First-principles data

[optB86b-vdW] Ta4WTe10 (space group Cm, monoclinic): near-Fermi-level density of states (DOS, window half-width ≈ 0.4 eV) = 0.618 states/eV per atom
[hybrid DFT (HSE06)] Ta2Zn3Al3 (space group Pmmm, orthorhombic), point defect Ag_Zn (next to 4 Al, 4 Ta and 4 Zn), sublattice concentration 1/12: near-Fermi-level density of states (DOS, window half-width ≈ 0.4 eV) = 0.231 states/eV per atom
[GAM] CaYZn4 (space group Immm), neutral Ca vacancy, 24-atom cell: near-Fermi-level density of states (DOS, window half-width ≈ 0.4 eV) = 0.699 states/eV per atom
[DFT (r2SCAN)] Co3PdNi3 (space group R3, rhombohedral), point defect Zn_Pd, sublattice concentration 1/4: near-Fermi-level density of states (DOS, window half-width ≈ 0.4 eV) = 0.935 states/eV per atom, DOS spin polarization near EF = -71.37 %, total spin moment per cell = 31.18 μB, maximum local spin moment = 2.008 μB
[hybrid DFT (HSE06)] Y2ScGa9 (space group P4/mmm, tetragonal), neutral point defect Vac_Ga (site 1 of 4), supercell of 24 atoms: near-Fermi-level density of states (DOS, window half-width ≈ 0.4 eV) = 0.323 states/eV per atom
[rev-vdW-DF2] Ba5Al6 (space group P-6m2, hexagonal), neutral point defect Ba_i, supercell of 33 atoms: near-Fermi-level density of states (DOS, window half-width ≈ 0.4 eV) = 0.627 states/eV per atom
[DFT (LDA)] Ca2Mg3Ag (space group P6_3/mmc, hexagonal): near-Fermi-level density of states (DOS, window half-width ≈ 0.4 eV) = 0.623 states/eV per atom
[DFT-PBEsol] B2 MnPd, point defect In_Pd, sublattice concentration 1/16 (remark: not the ground state): near-Fermi-level density of states (DOS, window half-width ≈ 0.4 eV) = 0.594 states/eV per atom, DOS spin polarization near EF = -43.96 %, total spin moment per cell = 69.27 μB, maximum local spin moment = 3.974 μB